DFT results

According to r²SCAN+rVV10, a free-standing (010) slab of polar orthorhombic (Pca21) ZrO₂ with 6 cation layers (bulk P along [001], H₂O surface density of 2 per 27 Å² on each of the two faces) (remark: not checked against measurements) has a surface stress along the 5.08 Å cell edge (tensile positive) of -0.90 N/m, a surface stress perpendicular to the 5.08 Å cell edge (tensile positive) of -1.45 N/m and a magnitude of the surface shear stress along the 5.08 Å cell edge of 0.00 N/m.